Computed values

| crystal | space group | case | functional | result |
|---|---|---|---|---|
| Al2S2ClBr | Cm | ε_biax = +2.4% in the (010) plane | rVV10 | lowest optical-branch frequency at the BZ center (negative for an imaginary mode) 48.97 1/cm |
| CaNiC | P42/mmc | - | SevenNet-0 (machine-learned potential) | lowest optical-branch frequency at the BZ center (negative for an imaginary mode) 96.17 1/cm |
| Ba5In | P4/mmm | ε_biax = -1.2% in the (100) plane | r²SCAN | lowest optical-branch frequency at the BZ center (negative for an imaginary mode) 19.74 1/cm |
| Ba3Zn2As4 | C2/m | - | MACE-MPA-0 (machine-learned potential) | lowest optical-branch frequency at the BZ center (negative for an imaginary mode) 61.72 1/cm |
| In2BAlSb4 | Pm | - | DFT-LDA | lowest optical-branch frequency at the BZ center (negative for an imaginary mode) 22.05 1/cm |
| magnesium dioxide (MgO2) | Cmcm | - | r²SCAN | lowest optical-branch frequency at the BZ center (negative for an imaginary mode) -150.2 1/cm |
| TiPd | Pmma | cell parameters taken from TiAg | HSE | lowest optical-branch frequency at the BZ center (negative for an imaginary mode) 64.70 1/cm |
| ZrAuIn | F-43m | - | r²SCAN | lowest optical-branch frequency at the BZ center (negative for an imaginary mode) 153.6 1/cm; average κL at 300 K 12.83 W/mK; direction-averaged lattice contribution to the thermal conductivity at 300 K with every element isotopically pure 12.94 W/mK |
| Ga4Se3S | P63mc | ε_biax = -1.2% in the (0001) plane | r2SCAN+D3(BJ) | lowest optical-branch frequency at the BZ center (negative for an imaginary mode) 12.35 1/cm |
| HfMoCu | P4/nmm | - | GGA-PBEsol | lowest optical-branch frequency at the BZ center (negative for an imaginary mode) 74.44 1/cm |
| TiAg5 | P4/mmm | - | GGA-PBEsol | lowest optical-branch frequency at the BZ center (negative for an imaginary mode) 61.81 1/cm |
| FeSi-type rhenium monosilicide | - | - | r²SCAN | lowest optical-branch frequency at the BZ center (negative for an imaginary mode) 132.6 1/cm |
| ZrMoN2 | Pmmn | - | PET-MAD-S 1.6 (machine-learned potential) | lowest optical-branch frequency at the BZ center (negative for an imaginary mode) -142.4 1/cm |
| CsScS2 | P63/mmc | at 3 GPa | GGA-PBEsol | lowest optical-branch frequency at the BZ center (negative for an imaginary mode) 55.68 1/cm; orientationally averaged electronic relative permittivity εr,∞ 6.389; n_avg (long-wavelength limit, mean over directions) 2.528; extraordinary minus ordinary refractive index -0.209 |
| TiNb2Mo3 | Amm2 | - | PET-MAD-S 1.6 (machine-learned potential) | lowest optical-branch frequency at the BZ center (negative for an imaginary mode) 121.0 1/cm |
| CoNiAgIr | Pmm2 | ε_[010] = -1%, uniaxial | r²SCAN | lowest optical-branch frequency at the BZ center (negative for an imaginary mode) 88.74 1/cm |